Within r2SCAN, Si [Fd3̄m] (constant hydrostatic P = −2 GPa, (111)[112̄] shear, other σ_ij relaxed, stress and strain referenced to the state under P alone) is found to have a strain enthalpy at 1.4% shear strain of 0.7 meV per atom, a strain enthalpy at 3.5% shear strain of 4.6 meV per atom, a strain enthalpy at 7% shear strain of 17.9 meV per atom, a strain enthalpy at 10.5% shear strain of 39.0 meV per atom, a strain enthalpy at 14% shear strain of 66.8 meV per atom and a strain enthalpy at 17.5% shear strain of 99.6 meV per atom.

Within r2SCAN, InP [F4̄3m] (pulled along [100] under a steady isostatic pressure of 8 GPa, otherwise free to deform, stress and strain zeroed after pressurization) is found to have a ΔH at tensile strain ε = 1% of 0.4 meV per atom, a ΔH at tensile strain ε = 2.5% of 2.7 meV per atom, a ΔH at tensile strain ε = 5% of 11.2 meV per atom, a ΔH at tensile strain ε = 7.5% of 26.0 meV per atom, a ΔH at tensile strain ε = 10% of 47.7 meV per atom and a ΔH at tensile strain ε = 12.5% of 76.7 meV per atom.

Within r2SCAN, NiAl [Pm-3m] (under a constant hydrostatic pressure of 4 GPa, in tension along [100], other stresses relaxed, stress and strain counted from the hydrostatic state) is found to have a ΔH at tensile strain ε = 30% of 187.8 meV per atom, a ΔH at tensile strain ε = 32.5% of 221.3 meV per atom, a ΔH at tensile strain ε = 35% of 259.9 meV per atom and a ΔH at tensile strain ε = 37.5% of 303.6 meV per atom.

Within r2SCAN, TaN [P-6m2] (WC-type structure, under a constant hydrostatic pressure of 4 GPa, in tension along [2-1-10], other stresses relaxed, stress and strain counted from the hydrostatic state) is found to have a ΔH at tensile strain ε = 15% of 339.1 meV per atom, a ΔH at tensile strain ε = 17.5% of 436.4 meV per atom, a ΔH at tensile strain ε = 20% of 538.5 meV per atom, a ΔH at tensile strain ε = 22.5% of 642.9 meV per atom, a ΔH at tensile strain ε = 25% of 747.1 meV per atom and a ΔH at tensile strain ε = 27.5% of 848.2 meV per atom.